First-principles data

| formula | symmetry | case | method | relative coherence contribution to the lattice thermal conductivity at 300 K (BTE, machine-learned potential, mass of one element modified) [%] | Γ_4ph/Γ_total of heat-carrying modes (300 K, MLIP-based BTE, modified mass for one element) [%] | phonon mean free path at 50% cumulative lattice thermal conductivity at 300 K (BTE, machine-learning potential, one element's mass changed) [nm] |
|---|---|---|---|---|---|---|
| trigonal DyYO₂Se | No. 164 | temperature: 300, mass of: Y, mass: 45.0 | Boltzmann equation in PET-OMat, on a structure that the potential relaxed and DFT didn't, with Y's mass set to 45 | 2 | 6 | 29.1 |